Calculations on PbBiO2I (I4mm) with rMGGAC yield an onset of strong absorption (10 per μm) of 3.246 eV, a reflectance at 589 nm of 20.30 %, a refractive index at 589 nm of 2.640, an extinction coefficient at 589 nm of 0.000, a refractive index at 193 nm of 2.047 and an extinction coefficient at 193 nm of 2.030.